{"compound": "HgInCl", "space_group": "I4/mmm", "system": "cadmium replacing indium (Cd_In), site fraction 1/10", "method": "DFT-LDA", "remark": "doubtful: it includes the strain energy of another functional's geometry", "substitution energy [eV]": 0.32}
{"compound": "PdCuF6", "space_group": "R-3", "system": "cadmium replacing copper (Cd_Cu), site fraction 1/4", "method": "GGA-PBEsol", "substitution energy [eV]": -1.82}
{"compound": "In2Ga3AlAs6", "space_group": "P-4m2", "system": "Sn substituting for Ga (site 2 of 2), 1 in 6", "method": "r²SCAN", "substitution energy [eV]": 1.46}
{"compound": "CaPd2GeSi", "space_group": "I4mm", "system": "gallium replacing silicon (Ga_Si), site fraction 1/5", "method": "PET-OMAD-S (machine-learned potential)", "substitution energy [eV]": 0.30}
{"compound": "La2Sc2Bi2P", "space_group": "I4/mmm", "system": "arsenic replacing bismuth (As_Bi), site fraction 1/10", "method": "r²SCAN", "substitution energy [eV]": -0.30}
{"compound": "As2S5", "space_group": "Fdd2", "system": "chlorine replacing sulfur (Cl_S) (next to 2 As), site fraction 1/30", "method": "DFT-LDA", "remark": "doubtful: it includes the strain energy of another functional's geometry", "substitution energy [eV]": 0.41}
{"compound": "tetragonal ZrO2", "system": "rhenium replacing zirconium (Re_Zr), site fraction 1/16", "method": "MS-PBEl", "remark": "doubtful: it includes the strain energy of another functional's geometry", "substitution energy [eV]": 9.07}
{"compound": "Cd2Zn4S3Se3", "space_group": "Pmm2", "system": "arsenic replacing selenium (As_Se) (site 2 of 3), site fraction 1/6", "method": "r2SCAN+D3(BJ)", "substitution energy [eV]": 2.17}
{"compound": "BaCaCuAl", "space_group": "R3m", "system": "zinc replacing aluminum (Zn_Al), site fraction 1/7", "method": "OFR2", "remark": "doubtful: it includes the strain energy of another functional's geometry", "substitution energy [eV]": 0.06}
{"compound": "HfGe4SiN8", "space_group": "R3m", "system": "P substituting for N (next to 1 Si), 1 in 32", "method": "HSE", "remark": "doubtful: it includes the strain energy of another functional's geometry", "substitution energy [eV]": 3.53}
{"compound": "SnGe2Si4", "space_group": "P1", "system": "thallium replacing tin (Tl_Sn) (next to 1 Ge, 1 Si and 2 Sn), site fraction 1/4", "method": "DFT-LDA", "remark": "doubtful: it includes the strain energy of another functional's geometry", "substitution energy [eV]": 0.47}
{"compound": "LaNiAl", "space_group": "P21/c", "system": "Zn substituting for Al, 1 in 8", "method": "optPBE-vdW", "substitution energy [eV]": 0.54}